The (Sn_Si–P_Si) defect complex in alpha-quartz SiO2 (space group P3_221) (charge 0, spin 1/2, about C1 symmetry, nucleus: O with 1 Si at 1.59 Å and 1 Sn at 1.96 Å, 1.96 Å from the atom with the most spin) was studied in r2SCAN on HSE06 geometries (remark: in a test radical the isotropic part was over 25% off the all-electron value), where its isotropic ¹⁷O hyperfine coupling a equals -58.8 MHz and its axial ¹⁷O hyperfine coupling b (A∥ = a + 2b) equals -8.71 MHz. Within LAK on r2SCAN geometries, a Ga atom (neighbours O at 1.81, 1.88 and 1.90 Å; nearest metal Zn at 2.55 Å; 2.13 Å from the defect) with the most spin in its sphere at an O vacancy holding one H (charge 0; as H on metal; the missing O was bonded to 2 Ga and 1 Zn; nearest metals Zn at 1.6 Å, Ga at 1.9 Å, Ga at 2.1 Å, Zn at 3.1 Å and Zn at 3.5 Å) in amorphous Ga-Zn oxide (Ga:Zn = 1:2) (remark: a learned potential made the glass; this form is never the stable one in HSE06) is found to have a net s spin on the atom (in its PAW sphere) of 0.111 electrons, a net p spin on the atom (in its PAW sphere) of 0.126 electrons and a net d spin on the atom (in its PAW sphere) of 0.012 electrons. A surface W atom (bonded to H and 10 W, and to C of the adsorbate; level with the adsorbate-free surface's top heavy atom; one of 4 alike) beside the adsorbed product of the step ZnEt* → Zn* + Et* (earlier: ZnEt2 dissociates at its bond to Et) on bare W(110) (coverage 0.88 per nm²) was studied in r2SCAN ΔSCF on r2SCAN+rVV10 geometries (remark: its lab check passed, but had no case like this; the product may have lower forms), where its core-level W 4f7/2 binding energy (from the Fermi level, calibrated to one measured line) equals 31.22 eV, its core-level W 4f7/2 binding-energy shift (relative to the substrate's own line) equals -0.17 eV, its initial-state part of the W 4f7/2 shift (relative to the substrate's own line) equals -0.02 eV and its final-state (screening) part of the W 4f7/2 shift (relative to the substrate's own line) equals -0.15 eV. A Cl atom (in Cl4W; bonded to W, and to 2 Co of the surface; Cl-W 2.43 Å, Cl-surface Co 2.49 to 2.55 Å) of reacted WCl6 (split into Cl4W (on Co) and 2 × Cl (on Co)) on bare Co(0001) slab (θ = 1.19 nm⁻²) was studied in PBEsol ΔSCF on r2SCAN+rVV10 geometries (remark: its lab check passed, but had no case like this; other products may be lower), where its core-level Cl 2p3/2 binding energy (from the Fermi level, calibrated to one measured line) equals 199.14 eV. Within ωB97X-D3(BJ), the transition state for the gas-phase ligand-exchange reaction PtHCl(CO)2 + SiH4 → PtH2(CO)2 + SiH3Cl (step 1 of 2 on the singlet surface) is found to have a Si-Cl distance (bond that the reaction forms) of 3.13 Å and a Si-Cl Mayer bond order (bond that the reaction forms) of 0.06. The (F_i–F_O) defect complex in baddeleyite (ZrO2) (charge -1, spin 1/2, on the O site with 3 Zr at a mean 2.09 Å, about C1 symmetry, nucleus: Zr with 6 O at 2.03 to 2.30 Å and 1 F at 2.34 Å, 3.42 Å from the atom with the most spin) was studied in HSE06, where its net spin on the atom (in its Voronoi cell) equals 0.029 electrons, its net s spin on the atom (in its PAW sphere) equals 0.002 electrons and its net d spin on the atom (in its PAW sphere) equals 0.022 electrons. Within harmonic transition-state theory on RPBE//rev-vdW-DF2, the reaction IrF6* → IrF5* + F* on Si-terminated IrSi(011) (axes b < a < c) precovered with 7.6 Si per nm² (1.57 nm² cell) (remark: the surface itself rearranges; may be too fast, as any rise to the separated fragments isn't counted; further bonds break past the saddle) is found to have a log10 of the reaction probability per collision from the gas (300 °C) of 0.0. Within r2SCAN, Fe_i diffusion in theta-Al2O3 (path: the lowest for long-range travel along one line, charge +1) (remark: not checked against measurements) is found to have a migration barrier of 0.25 eV and a migration volume (positive if pressure raises the barrier) of 0.2 Å³. Within RPBE, ZrN (space group Fm-3m) (under equibiaxial tensile strain in the (110) plane, relaxed along the normal) (remark: past the first instability in r2SCAN) is found to have a mean in-plane true stress (at 10% biaxial strain) of 33.0 GPa, a mean in-plane true stress (at 12% biaxial strain) of 36.8 GPa, a mean in-plane true stress (at 14% biaxial strain) of 39.8 GPa, a mean in-plane true stress (at 16% biaxial strain) of 42.1 GPa, a mean in-plane true stress (at 18% biaxial strain) of 43.8 GPa and a mean in-plane true stress (at 20% biaxial strain) of 44.8 GPa. atomic aluminum adsorbed as a layer on Rh(100) (A = 1.16 nm²) was studied in rev-vdW-DF2, where its work function (12.0 per nm²) equals 4.43 eV, its mean Bader charge per adsorbate (12.0 per nm²) equals 1.22 e, its work function (13.8 per nm²) equals 4.66 eV and its mean Bader charge per adsorbate (13.8 per nm²) equals 1.19 e. Ti on In's site next to a vacancy of In in bixbyite In2O3 (space group Ia-3) (on the In site with 6 O neighbours at a mean 2.18 Å and the In site with 6 O neighbours at a mean 2.19 Å, net spin 1 μB at charge -1 and 0 μB at charge -2, in a metastable form at charge -1) was studied in DD-r2SCAN + one-dimensional multiphonon theory with HSE06 coupling (remark: one charge is never the lowest (negative U); the host also self-traps holes; from an extrapolated curve; such values missed their lab check badly, and real capture can be far faster), where its direct multiphonon capture cross-section at 300 K (hole capture at charge -2) equals 7e-16 cm². Within PBEsol on HSE06 geometries, the (Zn_Ga–Be_Ga) defect complex in GaN (-1 charge state, S = 1/2, symmetry close to C1) is found to have a net spin on all the Be atoms of 0.00 electrons, a net spin on all the Ga atoms of 0.01 electrons, a net spin on all the N atoms of 0.95 electrons and a net spin on all the Zn atoms of 0.04 electrons. Within r2SCAN, interstitial C near the interface of SiO2 on 4H-SiC(11-20) (0.7 Å into the amorphous SiO2 from interface 2, bonded to 1 C + 1 O at charge +2, bonded to 1 O + 2 Si at charge -2) (remark: one site in one model; includes a wider rearrangement of the stack; the same calculation in HSE06 missed its lab check) is found to have an effective correlation energy U (charge +1) of -1.19 eV and an effective correlation energy U (charge 0) of 2.58 eV. Within RPBE on r2SCAN geometries, an added In atom in a-Ni55W45 (starting positions at the largest voids, after relaxation, mean over sites) (remark: the same calculation in r2SCAN missed its lab check; a learned potential made the glass; other atoms move most in some hops; some hops end in hardly any well; single hops understate the barrier to diffusion) is found to have a barrier of the easiest single hop of 2.04 eV. Sc- and W-codoped o-ZrO2 (Pca2₁), Sc at 6.25% and W at 3.12% of the cation sublattice (cell relaxed to zero stress, single Zr29Sc2WO64 SQS, all units switched together through Pbcm, oxygen penetrating the cation planes) was studied in r2SCAN+rVV10, where its mean travel of the anions relative to the cations equals 0.702 Å and its effective charge of an anion over its travel equals -2.02 e. Within harmonic transition-state theory on optB88-vdW//rev-vdW-DF2, the reaction Ru(C6H6)(chd)* → Ru(C6H6)* + chd* on Al/Ru-terminated RuAl(110) (chd: 1,3-cyclohexadiene) (remark: the same calculation in rev-vdW-DF2 missed its lab check on barriers; the path may rise further; only an estimate, as no saddle converged) is found to have a log10 of the forward rate constant in s⁻¹ (200 °C) of -1.0, a log10 of the forward rate constant in s⁻¹ (300 °C) of 1.4, a log10 of the forward rate constant in s⁻¹ (400 °C) of 3.0, a log10 of the backward rate constant in s⁻¹ (300 °C, per site at unit coverages) of -19.8 and a log10 of the reaction probability per collision from the gas (300 °C) of -6.8.